[r2SCAN] InAu₅Ag (space group #15): Vzz at the Ag nucleus = 8.17 ×10²¹ V/m², EFG asymmetry parameter η at the Ag site = 0.69, Vzz at the In nucleus = 15.4 ×10²¹ V/m², EFG asymmetry parameter η at the In site = 0.15, absolute value of eQV_zz/h at the indium nucleus = 287 MHz, highest NQR transition frequency for In = 47.8 MHz
[r²SCAN+rVV10] Pb₄Po₃I₂ (space group #12): Vzz at the I nucleus = 9.22 ×10²¹ V/m², EFG asymmetry parameter η at the I site = 0.15, absolute value of eQV_zz/h at the iodine nucleus = 153 MHz, highest NQR transition frequency for I = 45.8 MHz
[r²SCAN+rVV10] TlMgScTe3 (space group P21/m): Vzz at the Sc nucleus = 0.82 ×10²¹ V/m², EFG asymmetry parameter η at the Sc site = 0.15, absolute value of eQV_zz/h at the scandium nucleus = 4.34 MHz, highest NQR transition frequency for Sc = 0.928 MHz
[r²SCAN+rVV10] Ga₂PdI₄Br₂Cl₂ (space group #12): Vzz at the Cl nucleus = 19.4 ×10²¹ V/m², EFG asymmetry parameter η at the Cl site = 0.01, absolute value of eQV_zz/h at the chlorine nucleus = 38.4 MHz, highest NQR transition frequency for Cl = 19.2 MHz
[r2SCAN] RhMg₁₆La₂ (space group #160): Vzz at the Rh nucleus = 7.64 ×10²¹ V/m², EFG asymmetry parameter η at the Rh site = 0.00
[r²SCAN+rVV10] Zn₂SrBa₂Ge₂ (space group #166): Vzz at the Ge nucleus = -1.57 ×10²¹ V/m², EFG asymmetry parameter η at the Ge site = 0.00, absolute value of eQV_zz/h at the germanium nucleus = 7.46 MHz, highest NQR transition frequency for Ge = 1.24 MHz
[r2SCAN] Ni₄MnLa₂Ge₃ (space group #115): Vzz at the La nucleus = -4.40 ×10²¹ V/m², EFG asymmetry parameter η at the La site = 0.72, absolute value of eQV_zz/h at the lanthanum nucleus = 21.9 MHz, highest NQR transition frequency for La = 4.44 MHz, Vzz at the Mn nucleus = 4.10 ×10²¹ V/m², EFG asymmetry parameter η at the Mn site = 0.00
[r²SCAN+rVV10] C₁₀H₉ClN₂O₄ (space group #7): Vzz at the Cl nucleus = 0.53 ×10²¹ V/m², EFG asymmetry parameter η at the Cl site = 0.19, absolute value of eQV_zz/h at the chlorine nucleus = 1.04 MHz, highest NQR transition frequency for Cl = 0.526 MHz
[r²SCAN+rVV10] Pb₃As₂Se₆ (space group #147): Vzz at the As nucleus = -15.6 ×10²¹ V/m², EFG asymmetry parameter η at the As site = 0.00, absolute value of eQV_zz/h at the arsenic nucleus = 117 MHz, highest NQR transition frequency for As = 58.7 MHz, Vzz at the Se nucleus = 32.6 ×10²¹ V/m², EFG asymmetry parameter η at the Se site = 0.33
[r2SCAN] SnVSb (space group #70): Vzz at the Sb nucleus = -15.2 ×10²¹ V/m², EFG asymmetry parameter η at the Sb site = 0.63, absolute value of eQV_zz/h at the antimony nucleus = 199 MHz, highest NQR transition frequency for Sb = 56.0 MHz
[r2SCAN] Na3Sr(O2)4 (space group Fmmm): Vzz at the Sr nucleus = 4.58 ×10²¹ V/m², EFG asymmetry parameter η at the Sr site = 0.61, absolute value of eQV_zz/h at the strontium nucleus = 33.8 MHz, highest NQR transition frequency for Sr = 5.45 MHz
[r2SCAN] AcIO₅ (space group #15): Vzz at the Ac nucleus = -10.1 ×10²¹ V/m², EFG asymmetry parameter η at the Ac site = 0.69, Vzz at the I nucleus = 28.3 ×10²¹ V/m², EFG asymmetry parameter η at the I site = 0.57, absolute value of eQV_zz/h at the iodine nucleus = 470 MHz, highest NQR transition frequency for I = 133 MHz
[r2SCAN] ZrMnRu2 (space group P4/mmm): Vzz at the Zr nucleus = 1.13 ×10²¹ V/m², EFG asymmetry parameter η at the Zr site = 0.00, absolute value of eQV_zz/h at the zirconium nucleus = 4.79 MHz, highest NQR transition frequency for Zr = 1.44 MHz, Vzz at the Mn nucleus = -0.10 ×10²¹ V/m², EFG asymmetry parameter η at the Mn site = 0.00
[r²SCAN+U] PaNpVO6 (space group P-31c): Vzz at the V nucleus = 7.73 ×10²¹ V/m², EFG asymmetry parameter η at the V site = 0.00, absolute value of eQV_zz/h at the vanadium nucleus = 9.72 MHz, highest NQR transition frequency for V = 2.08 MHz, Vzz at the O nucleus = 3.02 ×10²¹ V/m², EFG asymmetry parameter η at the O site = 0.60
[r2SCAN] Zn₃Pd₂Ti₂ (space group #12): Vzz at the Ti nucleus = 3.98 ×10²¹ V/m², EFG asymmetry parameter η at the Ti site = 0.06, absolute value of eQV_zz/h at the titanium nucleus = 23.7 MHz, highest NQR transition frequency for Ti = 5.09 MHz, Vzz at the Pd nucleus = -6.01 ×10²¹ V/m², EFG asymmetry parameter η at the Pd site = 0.62
[r2SCAN] BaAs₂O₆ (space group #162): Vzz at the Ba nucleus = -20.3 ×10²¹ V/m², EFG asymmetry parameter η at the Ba site = 0.00, absolute value of eQV_zz/h at the barium nucleus = 116 MHz, highest NQR transition frequency for Ba = 58.1 MHz, Vzz at the As nucleus = 0.78 ×10²¹ V/m², EFG asymmetry parameter η at the As site = 0.00
[r2SCAN] InZn₃Pd₂ (space group #191): Vzz at the Pd nucleus = 1.30 ×10²¹ V/m², EFG asymmetry parameter η at the Pd site = 0.00, absolute value of eQV_zz/h at the palladium nucleus = 20.7 MHz, highest NQR transition frequency for Pd = 6.21 MHz, Vzz at the Zn nucleus = 8.34 ×10²¹ V/m², EFG asymmetry parameter η at the Zn site = 0.04
[r2SCAN] Al₆IrSi₂ (space group #189): Vzz at the Si nucleus = 1.58 ×10²¹ V/m², EFG asymmetry parameter η at the Si site = 0.00
[r2SCAN] Ga₂Rh₃La₃ (space group #63): Vzz at the Ga nucleus = 4.20 ×10²¹ V/m², EFG asymmetry parameter η at the Ga site = 0.69, absolute value of eQV_zz/h at the gallium nucleus = 17.4 MHz, highest NQR transition frequency for Ga = 9.35 MHz
[r2SCAN] Al₈Ir₂Mn (space group #71): Vzz at the Mn nucleus = 2.33 ×10²¹ V/m², EFG asymmetry parameter η at the Mn site = 0.16, absolute value of eQV_zz/h at the manganese nucleus = 18.6 MHz, highest NQR transition frequency for Mn = 5.55 MHz
[r²SCAN+rVV10] AgGaGeSe4 (space group I-4): Vzz at the Ge nucleus = 1.71 ×10²¹ V/m², EFG asymmetry parameter η at the Ge site = 0.00, absolute value of eQV_zz/h at the germanium nucleus = 8.12 MHz, highest NQR transition frequency for Ge = 1.35 MHz, Vzz at the Se nucleus = -27.4 ×10²¹ V/m², EFG asymmetry parameter η at the Se site = 1
[r2SCAN] Ga₄ZrY (space group #71): Vzz at the Ga nucleus = 0.76 ×10²¹ V/m², EFG asymmetry parameter η at the Ga site = 0.57, absolute value of eQV_zz/h at the gallium nucleus = 3.16 MHz, highest NQR transition frequency for Ga = 1.66 MHz
[r2SCAN] MnRh6Al5 (space group Cmmm): Vzz at the Mn nucleus = -0.34 ×10²¹ V/m², EFG asymmetry parameter η at the Mn site = 0.29, absolute value of eQV_zz/h at the manganese nucleus = 2.73 MHz, highest NQR transition frequency for Mn = 0.806 MHz
[r2SCAN] zinc rhodium oxide spinel: Vzz at the Zn nucleus = 0.00 ×10²¹ V/m², Vzz at the Rh nucleus = -2.41 ×10²¹ V/m², EFG asymmetry parameter η at the Rh site = 0.00, Vzz at the O nucleus = 0.85 ×10²¹ V/m², EFG asymmetry parameter η at the O site = 0.00, absolute value of eQV_zz/h at the oxygen nucleus = 0.527 MHz
[r²SCAN+rVV10] BiEu₂SrNa₃Sb₂ (space group #38): Vzz at the Sr nucleus = 5.07 ×10²¹ V/m², EFG asymmetry parameter η at the Sr site = 0.21, absolute value of eQV_zz/h at the strontium nucleus = 37.4 MHz, highest NQR transition frequency for Sr = 6.20 MHz, Vzz at the Eu nucleus = 10.7 ×10²¹ V/m², EFG asymmetry parameter η at the Eu site = 0.05
[r2SCAN] ZnCaAs₂ (space group #129): Vzz at the Ca nucleus = 0.03 ×10²¹ V/m², Vzz at the Zn nucleus = -1.02 ×10²¹ V/m², EFG asymmetry parameter η at the Zn site = 0.00, absolute value of eQV_zz/h at the zinc nucleus = 3.00 MHz, highest NQR transition frequency for Zn = 0.901 MHz
[r2SCAN] Zr2Cr4Ni3C3 (space group C2/c): Vzz at the Zr nucleus = 3.62 ×10²¹ V/m², EFG asymmetry parameter η at the Zr site = 0.62, absolute value of eQV_zz/h at the zirconium nucleus = 15.4 MHz, highest NQR transition frequency for Zr = 4.34 MHz
[r2SCAN] La2Pd6GeB (space group R-3m): Vzz at the B nucleus = -0.08 ×10²¹ V/m², EFG asymmetry parameter η at the B site = 0.00, absolute value of eQV_zz/h at the boron nucleus = 0.083 MHz, highest NQR transition frequency for B = 0.042 MHz
[r2SCAN] RhSrO₃ (space group #140): Vzz at the Sr nucleus = -8.63 ×10²¹ V/m², EFG asymmetry parameter η at the Sr site = 0.00, absolute value of eQV_zz/h at the strontium nucleus = 63.7 MHz, highest NQR transition frequency for Sr = 10.6 MHz, Vzz at the Rh nucleus = 10.2 ×10²¹ V/m², EFG asymmetry parameter η at the Rh site = 0.00
[r2SCAN] TiHfCAs (space group #187): Vzz at the Hf nucleus = 1.23 ×10²¹ V/m², EFG asymmetry parameter η at the Hf site = 0.00, absolute value of eQV_zz/h at the hafnium nucleus = 99.9 MHz, highest NQR transition frequency for Hf = 21.4 MHz, Vzz at the Ti nucleus = -1.00 ×10²¹ V/m², EFG asymmetry parameter η at the Ti site = 0.00
[r2SCAN] Co₅CaSi₃ (space group #63): Vzz at the Ca nucleus = 1.94 ×10²¹ V/m², EFG asymmetry parameter η at the Ca site = 0.46, absolute value of eQV_zz/h at the calcium nucleus = 1.91 MHz, highest NQR transition frequency for Ca = 0.400 MHz
[r2SCAN] La3CF5 (space group C2/c): Vzz at the C nucleus = 0.62 ×10²¹ V/m², EFG asymmetry parameter η at the C site = 0.71